Computed values

## Co in P63/mmc, (0001) cleavage with As replacing Co atoms at the fracture plane, As coverage 4.78 atoms nm⁻² or 1 per 4 primitive 1×1 cells, no net cell charge, cleavage through a 1.98 Å interlayer gap
PBEsol results
cohesive stress at a rigid separation of 0.25 Å: 24.8 GPa
cohesive stress at a rigid separation of 0.45 Å: 29.8 GPa
cohesive stress at a rigid separation of 0.51 Å: 30.2 GPa
cohesive stress at a rigid separation of 0.65 Å: 29.1 GPa
cohesive stress at a rigid separation of 0.9 Å: 24.2 GPa
cohesive stress at a rigid separation of 1.4 Å: 14.1 GPa

## NTi in Fm-3m, brittle cleavage parallel to the (211) crystallographic plane, separated between two adjacent mixed Ti–N layers, originally 0.86 Å apart
r2SCAN results
remark: r2SCAN probably overstates the clean faces' magnetism
cohesive stress at a rigid separation of 0.15 Å: 28.1 GPa
cohesive stress at a rigid separation of 0.3 Å: 44.5 GPa
cohesive stress at a rigid separation of 0.45 Å: 52.3 GPa
cohesive stress at a rigid separation of 0.6 Å: 54.0 GPa
cohesive stress at a rigid separation of 0.8 Å: 50.6 GPa
cohesive stress at a rigid separation of 1.05 Å: 42.0 GPa

## Al3Ni2 in P-3m1, brittle cleavage parallel to the (0001) crystallographic plane, D513 structure, cut between atomic planes 1.44 Å apart, with Al outermost on both sides
r2SCAN results
cohesive stress at a rigid separation of 0.15 Å: 12.8 GPa
cohesive stress at a rigid separation of 0.3 Å: 19.4 GPa
cohesive stress at a rigid separation of 0.45 Å: 23.3 GPa
cohesive stress at a rigid separation of 0.6 Å: 24.9 GPa
cohesive stress at a rigid separation of 0.8 Å: 24.0 GPa
cohesive stress at a rigid separation of 1.05 Å: 20.7 GPa

## Cu in Fm-3m, cleavage through a sheet of interstitial H in the (111) plane, 18.09 H per nm² or 1 per primitive cell of the plane, neutral cell, cut between atomic planes 2.06 Å apart
r2SCAN results
cohesive stress at a rigid separation of 0.25 Å: 13.0 GPa
cohesive stress at a rigid separation of 0.45 Å: 16.0 GPa
cohesive stress at a rigid separation of 0.51 Å: 16.1 GPa
cohesive stress at a rigid separation of 0.65 Å: 15.5 GPa
cohesive stress at a rigid separation of 0.9 Å: 12.8 GPa
cohesive stress at a rigid separation of 1.4 Å: 6.68 GPa

## Al in Fm-3m, (111) cleavage with Rh replacing Al atoms at the fracture plane, Rh coverage 3.63 atoms nm⁻² or 1 per 4 primitive 1×1 cells, no net cell charge, cleavage through a 2.30 Å interlayer gap
r2SCAN results
cohesive stress at a rigid separation of 2.2 Å: 2.63 GPa

## NiSi in Pnma, brittle cleavage parallel to the (101) crystallographic plane, MnP-type cell with c > a > b, cleaved at a 0.71 Å layer spacing, leaving Si atoms topmost on each face
r2SCAN results
cohesive stress at a rigid separation of 1.4 Å: 14.0 GPa
cohesive stress at a rigid separation of 1.9 Å: 4.96 GPa
cohesive stress at a rigid separation of 2.6 Å: 1.91 GPa
cohesive stress at a rigid separation of 3.6 Å: 0.72 GPa

## Al2O3 in R-3c, cleavage on the (01-12) plane, corundum-type structure, cut between atomic planes 1.35 Å apart, with O outermost on both sides
r2SCAN results
cohesive stress at a rigid separation of 1.05 Å: 23.7 GPa
cohesive stress at a rigid separation of 1.4 Å: 14.2 GPa
cohesive stress at a rigid separation of 1.9 Å: 6.41 GPa
cohesive stress at a rigid separation of 2.6 Å: 2.13 GPa
cohesive stress at a rigid separation of 3.6 Å: 0.44 GPa

## FeAl in Pm-3m, cleavage on the (110) plane, cut between atomic planes 2.01 Å apart, with Fe and Al outermost on both sides
r2SCAN results
remark: a lower, probably false magnetic state was set aside
cohesive stress at a rigid separation of 1.4 Å: 18.2 GPa
cohesive stress at a rigid separation of 1.9 Å: 9.12 GPa
cohesive stress at a rigid separation of 2.6 Å: 3.18 GPa
cohesive stress at a rigid separation of 3.6 Å: 0.65 GPa